## Mo3W2 [C2/m, #12]
PBEsol results
volume: 15.5 Å^3/atom

## CsBrF2 [P6_3/mmc, #194]
r2SCAN results
volume: 31.0 Å^3/atom